Computed values

Compound; Symmetry; Method; Result
tetragonal intermetallic ScTi2Ru3; P4/mmm, tetragonal; r2SCAN; "unscreened free-carrier plasma energy ħω_p 5.32 eV; unscreened plasma energy (minimum over polarisation directions) 5.12 eV; lowest plasmon energy ħω_pl 10.97 eV; solar absorptance of an opaque sample 44 %; luminous transmittance of a 10 nm thick film 14 %; spectral extent of optical hyperbolicity 0.00 eV"
tetragonal intermetallic Pd12AgBi3; P4/mmm, tetragonal; r2SCAN; "avg. Bader charge (Pd) -0.19 e; avg. Bader charge (Ag) 0.11 e; avg. Bader charge (Bi) 0.71 e"